Calculated properties

InGaZnO₄ in the amorphous phase, O atom (bonded to 1 In, 2 Ga and 1 Zn; 2.65 Å from the defect) at an O vacancy with one H 2.3 Å away (charge -1; as H on metal; the missing O was bonded to 3 In and 1 Ga; the metals nearest to the vacant site are In at 1.9 Å, In at 1.9 Å, Ga at 2.1 Å, In at 2.6 Å and Ga at 3.6 Å) / LAK on r2SCAN geometries (remark: such values missed their lab check; a learned potential made the glass; it may ionize in a larger cell; metals trap two of the electrons, and in HSE06 such forms are almost never as stable as charge +1) / ¹⁷O quadrupole coupling constant (C_Q) 3.47 MHz
amorphous In-Zn oxide (In:Zn = 5:1), O atom (bonded to 3 In at 2.06 to 2.22 Å), defect-free, quenched sample 7 / r2SCAN with semicore states (remark: such values missed their lab check; a learned potential made the glass) / ¹⁷O quadrupole coupling constant (C_Q) 4.38 MHz
amorphous Ga-Zn mixed oxide with a molar Ga-to-Zn ratio of 2:1, O atom (bonded to 2 Ga and 1 Zn; 3.84 Å from the defect) at interstitial H (charge -1; as H on metal; nearest metals Ga at 1.5 Å, Ga at 2.5 Å, Ga at 2.8 Å, Ga at 3.0 Å and Ga at 3.1 Å) / r2SCAN (remark: such values missed their lab check; a learned potential made the glass; usually not the lowest form at this charge) / ¹⁷O quadrupole coupling constant (C_Q) 5.66 MHz / asymmetry parameter of the nuclear quadrupole interaction 0.40
amorphous Ga-Zn mixed oxide with a molar Ga-to-Zn ratio of 1:1, O atom (bonded to 1 Ga and 2 Zn at 1.82 to 1.95 Å) (the 3rd highest in coupling of 3 such), sample 5, generated by quenching, no defect introduced / r2SCAN with semicore states (remark: such values missed their lab check; a learned potential made the glass) / ¹⁷O quadrupole coupling constant (C_Q) 3.97 MHz
amorphous indium gallium zinc oxide with an atomic ratio of In:Ga:Zn = 1:4:1, O atom (of a hydroxyl; neighbours Ga at 1.91 Å (which has 5 O), Ga at 1.95 Å (5 O); H at 0.980 Å; 0.98 Å from the defect) at interstitial H (charge -1; as a hydroxyl; nearest metals Ga at 2.4 Å, Ga at 2.6 Å, Zn at 2.7 Å, Ga at 2.8 Å and In at 3.0 Å) / r2SCAN (remark: such values missed their lab check; a learned potential made the glass; it may ionize in a larger cell; metals trap two of the electrons, and in HSE06 such forms are almost never as stable as charge +1) / ¹⁷O quadrupole coupling constant (C_Q) 7.40 MHz / asymmetry parameter of the nuclear quadrupole interaction 0.58
amorphous indium gallium zinc oxide with an atomic ratio of In:Ga:Zn = 2:3:1, O atom (bonded to 2 Ga and 1 Zn at 1.83 to 1.91 Å), sample 6, generated by quenching, no defect introduced / LAK on r2SCAN geometries (remark: such values missed their lab check; a learned potential made the glass) / ¹⁷O quadrupole coupling constant (C_Q) 5.41 MHz
amorphous In-Zn mixed oxide with a molar In-to-Zn ratio of 2:1, O atom (bonded to 3 In at 2.05 to 2.12 Å), sample 3, generated by quenching, no defect introduced / r2SCAN with semicore states (remark: such values missed their lab check; a learned potential made the glass) / ¹⁷O quadrupole coupling constant (C_Q) 3.88 MHz
amorphous indium gallium zinc oxide with an atomic ratio of In:Ga:Zn = 2:1:3, O atom (bonded to 2 In and 1 Ga; 3.54 Å from the defect) at interstitial H (charge +1; as a hydroxyl; nearest metals Zn at 2.4 Å, In at 2.5 Å, Zn at 2.7 Å, In at 2.7 Å and Ga at 3.0 Å) / LAK on r2SCAN geometries (remark: such values missed their lab check; a learned potential made the glass; includes a lasting rearrangement of the glass) / ¹⁷O quadrupole coupling constant (C_Q) 4.98 MHz
amorphous In-Ga mixed oxide with a molar In-to-Ga ratio of 1:2, O atom (bonded to 2 In and 1 Ga; 3.58 Å from the defect) at interstitial H (charge -1; as a hydroxyl; nearest metals Ga at 2.4 Å, Ga at 2.6 Å, In at 2.6 Å, Ga at 2.7 Å and In at 3.0 Å) / HSE06 on r2SCAN geometries (remark: such values missed their lab check; a learned potential made the glass; metals trap two of the electrons, and in HSE06 such forms are almost never as stable as charge +1) / ¹⁷O quadrupole coupling constant (C_Q) 2.69 MHz
amorphous In-Ga mixed oxide with a molar In-to-Ga ratio of 2:1, O atom (bonded to 3 In and 1 Ga; 3.24 Å from the defect) at an O vacancy holding one H (charge +1; as H on metal; the missing O was bonded to 2 In and 2 Ga; nearest metals Ga at 1.8 Å, In at 2.2 Å, Ga at 2.3 Å, In at 2.4 Å and Ga at 3.4 Å) / r2SCAN (remark: such values missed their lab check; a learned potential made the glass; the structure isn't a minimum in HSE06) / ¹⁷O quadrupole coupling constant (C_Q) 3.22 MHz / asymmetry parameter of the nuclear quadrupole interaction 0.74
amorphous indium gallium zinc oxide with an atomic ratio of In:Ga:Zn = 3:2:1, O atom (bonded to 3 In; 3.10 Å from the defect) at an O vacancy with one H 2.8 Å away (charge -1; as H on metal; the missing O was bonded to 4 In; the metals nearest to the vacant site are In at 1.7 Å, In at 2.0 Å, In at 2.2 Å, In at 2.4 Å and Ga at 3.4 Å) / HSE06 on r2SCAN geometries (remark: such values missed their lab check; a learned potential made the glass; it may ionize in a larger cell; metals trap two of the electrons, and in HSE06 such forms are almost never as stable as charge +1; the sign means little, as η is near 1) / ¹⁷O quadrupole coupling constant (C_Q) 5.51 MHz
amorphous In-Ga mixed oxide with a molar In-to-Ga ratio of 1:5, O atom (bonded to 3 Ga; 2.78 Å from the defect) at an O vacancy holding one H (charge -1; as H on metal; the missing O was bonded to 1 In and 2 Ga; nearest metals Ga at 1.7 Å, In at 1.8 Å, Ga at 2.2 Å, Ga at 3.2 Å and Ga at 3.3 Å) / r2SCAN (remark: such values missed their lab check; a learned potential made the glass; metals trap two of the electrons, and in HSE06 such forms are almost never as stable as charge +1) / ¹⁷O quadrupole coupling constant (C_Q) 4.39 MHz / asymmetry parameter of the nuclear quadrupole interaction 0.39
amorphous Ga-Zn mixed oxide with a molar Ga-to-Zn ratio of 5:1, O atom (bonded to 2 Ga and 1 Zn; 3.72 Å from the defect) at an O vacancy (charge +2; the missing O was bonded to 3 Ga; nearest metals Ga at 1.8 Å, Ga at 2.4 Å, Ga at 2.6 Å, Ga at 2.9 Å and Ga at 3.3 Å) / HSE06 on r2SCAN geometries (remark: such values missed their lab check; a learned potential made the glass; includes a lasting rearrangement of the glass) / ¹⁷O quadrupole coupling constant (C_Q) 5.43 MHz
amorphous indium gallium zinc oxide with an atomic ratio of In:Ga:Zn = 5:1:3, O atom (bonded to 2 In and 2 Zn; 2.82 Å from the defect) at an O vacancy holding one H (charge -1; as H on metal; the missing O was bonded to 2 In and 2 Zn; nearest metals Zn at 1.7 Å, Zn at 2.0 Å, In at 2.3 Å, In at 2.4 Å and Ga at 3.5 Å) / LAK on r2SCAN geometries (remark: such values missed their lab check; a learned potential made the glass; it may ionize in a larger cell; metals trap two of the electrons, and in HSE06 such forms are almost never as stable as charge +1) / ¹⁷O quadrupole coupling constant (C_Q) 2.63 MHz
amorphous Ga-Zn oxide (Ga:Zn = 1:5), O atom (bonded to 3 Zn at 1.91 to 1.96 Å), defect-free, quenched sample 4 / r2SCAN with semicore states (remark: such values missed their lab check; a learned potential made the glass) / ¹⁷O quadrupole coupling constant (C_Q) 3.75 MHz
amorphous indium gallium zinc oxide with an atomic ratio of In:Ga:Zn = 5:1:6, O atom (bonded to 2 In and 2 Zn; 3.26 Å from the defect) at an O vacancy (charge 0; the missing O was bonded to 1 In and 2 Zn; nearest metals In at 1.3 Å, Zn at 1.7 Å, Zn at 2.7 Å, Zn at 2.8 Å and Zn at 3.2 Å) / HSE06 on r2SCAN geometries (remark: such values missed their lab check; a learned potential made the glass; includes a lasting rearrangement of the glass) / ¹⁷O quadrupole coupling constant (C_Q) -3.64 MHz
amorphous indium gallium zinc oxide with an atomic ratio of In:Ga:Zn = 4:1:1, O atom (bonded to 3 In and 1 Ga at 1.93 to 2.26 Å), sample 5, generated by quenching, no defect introduced / LAK on r2SCAN geometries (remark: such values missed their lab check; a learned potential made the glass) / ¹⁷O quadrupole coupling constant (C_Q) -2.23 MHz
amorphous In-Ga-Zn oxide (In:Ga:Zn = 2:1:2), O atom (bonded to 1 In, 1 Ga and 1 Zn at 1.81 to 2.11 Å), defect-free, quenched sample 6 / r2SCAN with semicore states (remark: such values missed their lab check; a learned potential made the glass) / ¹⁷O quadrupole coupling constant (C_Q) 4.71 MHz
amorphous In-Zn mixed oxide with a molar In-to-Zn ratio of 1:1, O atom (bonded to 4 In; 3.99 Å from the defect) at interstitial H (charge -1; as a hydroxyl; nearest metals Zn at 2.5 Å, Zn at 2.5 Å, In at 2.6 Å, In at 2.9 Å and In at 3.1 Å) / LAK on r2SCAN geometries (remark: such values missed their lab check; a learned potential made the glass; it may ionize in a larger cell; metals trap two of the electrons, and in HSE06 such forms are almost never as stable as charge +1; includes a lasting rearrangement of the glass; the sign means little, as η is near 1) / ¹⁷O quadrupole coupling constant (C_Q) -3.01 MHz
amorphous In-Zn mixed oxide with a molar In-to-Zn ratio of 1:3, O atom (bonded to 1 In and 3 Zn; 3.05 Å from the defect) at an O vacancy (charge 0; the missing O was bonded to 2 In and 1 Zn; nearest metals In at 2.0 Å, In at 2.1 Å, Zn at 2.6 Å, Zn at 2.8 Å and Zn at 3.4 Å) / r2SCAN (remark: such values missed their lab check; a learned potential made the glass; it may ionize in a larger cell; the sign means little, as η is near 1) / ¹⁷O quadrupole coupling constant (C_Q) 1.80 MHz / asymmetry parameter of the nuclear quadrupole interaction 0.90
amorphous indium gallium zinc oxide with an atomic ratio of In:Ga:Zn = 10:1:1, O atom (bonded to 2 In, 1 Ga and 1 Zn; to 1 In, 1 Ga and 1 Zn without the defect; 2.48 Å from the defect) at interstitial H (charge -1; as H on metal; nearest metals Zn at 1.9 Å, Ga at 2.0 Å, In at 2.1 Å, In at 3.1 Å and In at 3.1 Å) / LAK on r2SCAN geometries (remark: such values missed their lab check; a learned potential made the glass; usually not the lowest form at this charge) / ¹⁷O quadrupole coupling constant (C_Q) -4.10 MHz
amorphous In-Ga mixed oxide with a molar In-to-Ga ratio of 3:1, O atom (bonded to 2 In and 1 Ga at 1.87 to 2.16 Å), sample 8, generated by quenching, no defect introduced / r2SCAN with semicore states (remark: such values missed their lab check; a learned potential made the glass) / ¹⁷O quadrupole coupling constant (C_Q) 4.22 MHz
amorphous Ga-Zn mixed oxide with a molar Ga-to-Zn ratio of 1:2, O atom (bonded to 1 Ga and 2 Zn; 3.82 Å from the defect) at an O vacancy (charge +2; the missing O was bonded to 1 Ga and 3 Zn; nearest metals Ga at 2.1 Å, Zn at 2.4 Å, Zn at 2.4 Å, Zn at 2.6 Å and Zn at 3.3 Å) / HSE06 on r2SCAN geometries (remark: such values missed their lab check; a learned potential made the glass; includes a lasting rearrangement of the glass; the sign means little, as η is near 1) / ¹⁷O quadrupole coupling constant (C_Q) -4.34 MHz
Ga₂O₃ in the amorphous phase, O atom (bonded to 3 Ga at 1.89 to 2.07 Å), sample 6, generated by quenching, no defect introduced / LAK on r2SCAN geometries (remark: such values missed their lab check; a learned potential made the glass) / ¹⁷O quadrupole coupling constant (C_Q) 4.19 MHz
amorphous In-Ga oxide (In:Ga = 1:1), O atom (bonded to 3 In and 1 Ga; 3.77 Å from the defect) at an O vacancy holding one H (charge -1; as H on metal; the missing O was bonded to 1 In and 2 Ga; nearest metals Ga at 1.6 Å, Ga at 1.6 Å, In at 2.3 Å, In at 3.4 Å and Ga at 3.6 Å) / LAK on r2SCAN geometries (remark: such values missed their lab check; a learned potential made the glass; metals trap two of the electrons, and in HSE06 such forms are almost never as stable as charge +1) / ¹⁷O quadrupole coupling constant (C_Q) -2.09 MHz
amorphous indium gallium zinc oxide with an atomic ratio of In:Ga:Zn = 3:1:2, O atom (neighbours Ga at 1.93 Å (which has 4 O), Zn at 1.98 Å (4 O), In at 2.27 Å (5 O), In at 2.31 Å (6 O); 2.77 Å from the defect) at an O vacancy (charge +2; the missing O was bonded to 2 In, 1 Ga and 1 Zn; nearest metals In at 1.9 Å, Ga at 2.0 Å, In at 2.6 Å, In at 2.9 Å and Zn at 3.2 Å) / LAK on r2SCAN geometries (remark: such values missed their lab check; a learned potential made the glass; includes a lasting rearrangement of the glass) / ¹⁷O quadrupole coupling constant (C_Q) 2.82 MHz / asymmetry parameter of the nuclear quadrupole interaction 0.22